DFT results

crystal  system  functional  remark  log10 of the uptake rate on NH-covered TiN over that on SiO2 (250 °C)
TiN(111), with a full layer of NH in the places of the next N versus amorphous SiO2 with 4.1 OH per nm²  initial uptake of MoCl5 after the inhibitor (dimethylamino)trimethylsilane (100 Pa; a layer with a one-molecule gap in each cell wherever it stays), precursor pressure at the surface 10 Pa  transition-state theory on r²SCAN+rVV10 (no better than guessing on published processes)  this method missed its lab check on sticking probabilities; first steps on ideal surfaces, not a film's selectivity; one patch of a glass that a learned potential made; the slab has a lower form; this approach missed its lab check on selectivity  6.2